Calculated properties

Si–O bond cleavage in Si(OSiH<sub>3</sub>)F<sub>2</sub>-OSiH<sub>3</sub> (a cluster model of SiO<sub>2</sub>) by F⁻ in aqueous solution, second alternative to the lowest reaction path found, via an associative mechanism, 2 extra explicit waters, c(etchant) = 1 mol/L
functional: DLPNO-CCSD(T)/CBS//B3LYP-D4 plus ωB97M-V/SMD solvation
remark: this method missed its lab check; rough, as a constrained structure stands in for a saddle
effective activation Gibbs energy at 25 °C (maximum rise above the lowest preceding minimum, reactants included): 77.5 kJ/mol

rutile-phase TiO<sub>2</sub> containing 1 Sc and 1 V in place of Ti atoms per 16 formula units, most stable configuration found, fully relaxed cell, monoclinic Cm, parent rutile axes with a ≤ b, monodomain, constant strain, T = 0 K
functional: DFT-LDA
remark: the same calculation in r2SCAN+rVV10 missed its lab check; the cell is polar, so this may be a frozen ferroelectric's response; undoped rutile TiO2 comes out much too soft
lowest principal static k-value: 157
intermediate principal static dielectric constant: 159
static dielectric constant ε<sub>s</sub> (largest principal component): 220

4H-SiC, Ti–C defect pair (Ti<sub>Si</sub>–C<sub>i</sub>), 4H polytype, charge -2, on the Si site with 4 C at 1.88 to 1.89 Å and the C site with 4 Si at 1.88 to 1.90 Å, atom: C with 1 C at 1.46 Å, 2 Si at 1.73 to 1.85 Å and 1 Ti at 1.96 Å, part of the defect
functional: r2SCAN ΔSCF
remark: such values missed their lab check
C 1s BE shift referenced to the mean over C sites in the pristine host: -2.40 eV
initial-state term of ΔE<sub>B</sub>(C 1s) (reference: mean over C sites in the perfect lattice): -2.12 eV
final-state term of the C 1s CLS (referenced to the mean of all C sites in the defect-free bulk): -0.28 eV

diamond-cubic Ge, substitutional Nb impurity (NbGe), net charge +1, off-centre Nb in the optimised geometry, akin to an interstitial with an adjacent vacancy, scattering by mobile carriers omitted
functional: PBEsol (partly with r2SCAN force constants) + T-matrix and Boltzmann transport
remark: the same calculation in r2SCAN missed its lab check on dopants that give free carriers; rough, as its electronic state depends on the k-points; the host's gap nearly or wholly closes in this functional; rough, as an atom is too loosely held to be harmonic; the force constants are rough; sensitive to a small gap between the defect's levels
lattice thermal conductivity at 300 K for a defect concentration of 1 × 10¹⁷ cm⁻³: 49.6 W/(m K)
k<sub>L</sub> (300 K, defect conc. 1e18 cm⁻³): 47.4 W/(m K)
phonon contribution to the thermal conductivity at 300 K with 1 × 10¹⁹ defects per cm³: 37.3 W/(m K)
κ<sub>latt</sub>(300 K) at a defect concentration of 1×10²⁰ cm⁻³: 18.0 W/(m K)

COOH adsorbed on Ru(0001) with a precoverage of 2.9 PF<sub>3</sub> nm⁻², 1.02 nm² surface supercell
functional: rev-vdW-DF2
remark: this method missed its lab check on clean surfaces
formation energy (gas-phase references: H<sub>2</sub>O, CH<sub>4</sub>, H<sub>2</sub>): 0.98 eV
ΔE<sub>ads</sub> relative to the clean surface (positive = weaker adsorption): -0.03 eV

N_O in amorphous Ga-Zn oxide (Ga:Zn = 1:1), relative to half a molecule each of N<sub>2</sub> and O<sub>2</sub>, electron chemical potential at the CBM, O site with original nearest neighbours Ga at 1.85, 1.89 Å and Zn at 2.12, 2.25 Å
functional: HSE06 (relaxed in HSE06)
remark: a learned potential made the glass; not checked against measurements, and a related check on crystals missed; one site in one model
charged-state formation energy (q = +1): 6.55 eV
charged-state formation energy (q = 0): 4.70 eV
charged-state formation energy (q = -1): 3.40 eV

TaN (Fm-3m), free-standing 0.78 nm thick (110) film, 5 atomic layers
functional: r²SCAN
remark: magnetic here, unlike the bulk, perhaps spuriously
geometry-optimised interlayer separation (layers 1 and 2 from the top): 1.421 angstrom
geometry-optimised interlayer separation (layers 2 and 3 from the top): 1.594 angstrom
geometry-optimised interlayer separation (layers 3 and 4 from the top): 1.594 angstrom

hydroxyl-terminated α-Al<sub>2</sub>O<sub>3</sub>(0001) (15.3 μ-OH/nm²), band of the antisymmetric deformation of CH3 bonded to Si (6 modes per cell) at the reacting site before the step O-SiMe3* + ZnEt2 → O-ZnEt* + SiMe3Et (earlier: SiMe3(NMe2) binds at O-H and loses NMe2 as HNMe2), 1.4 nm² supercell
functional: GGA-PBEsol
remark: not checked against measurements; rough, from few k-points
total in-plane IR intensity per cell (both components added): 3.9 km/mol

supported 5-atom Pd cluster on hydroxylated m-HfO<sub>2</sub>(-111) bearing 2.3 terminal and 2.3 bridging OH groups per square nanometre, unreacted with the surface
functional: r2SCAN+rVV10
remark: this method missed its lab check
energy of the heaped or upright form relative to the flat-lying form: -0.68 eV

amorphous mixed oxide of indium, gallium and zinc in the atomic proportions 1:2:1, Ga atom (with a share of the trapped electrons; neighbours O at 1.87, 1.88 and 1.91 Å; nearest metal Ga at 2.70 Å; 1.58 Å from the defect) at an O vacancy (charge 0; the missing O was bonded to 1 In and 2 Ga; nearest metals Ga at 1.5 Å, Ga at 1.6 Å, In at 2.3 Å, Zn at 2.9 Å and Zn at 2.9 Å)
functional: LAK on r2SCAN geometries
remark: such values missed their lab check; a learned potential made the glass; the sign means little, as η is near 1
⁷¹Ga quadrupole coupling constant (C_Q): -7.9 MHz
quadrupolar asymmetry: 0.77

amorphous In-Ga-Zn oxide (In:Ga:Zn = 4:1:1), In atom (neighbours O at 2.11, 2.21, 2.22 and 2.23 Å; H at 1.80 Å; nearest metal In at 3.29 Å; 1.8 Å from the defect) at interstitial H (charge -1; as H on metal; nearest metals In at 1.8 Å, In at 3.1 Å, In at 3.4 Å, In at 3.5 Å and In at 3.5 Å)
functional: r2SCAN ΔSCF
remark: not checked against measurements; a learned potential made the glass; usually not the lowest form at this charge; without the cell's charged background, about 0.2 eV higher per unit of positive charge
In 3d core-level shift (CLS) from the mean In binding energy in the pristine film: -0.28 eV

amorphous In-Zn mixed oxide with a molar In-to-Zn ratio of 5:1, O atom (neighbours In at 2.10 Å (which has 5 O), In at 2.13 Å (6 O), Zn at 2.14 Å (5 O), In at 2.18 Å (5 O)), defect-free, melt-quenched sample 7, broadened by 1 eV, energy scale aligned to the experimental peak of ZnO
functional: r2SCAN with a full core hole
remark: such values missed their lab check; a learned potential made the glass
onset energy of the oxygen K-edge NEXAFS spectrum at the 0.25 Mb level: 531.52 eV
E<sub>centroid</sub> (O K-edge XAS, 528–548 eV): 538.75 eV
O K-edge XANES peak energy (peak 1 of 4): 532.9 eV
absorption peak position E<sub>peak</sub> at the O K edge (peak 2 of 4): 536.5 eV
energy of the 3rd of 4 absorption maxima at the oxygen K edge: 539.7 eV
position of the 4th of 4 absorption peaks at the O K edge: 545.2 eV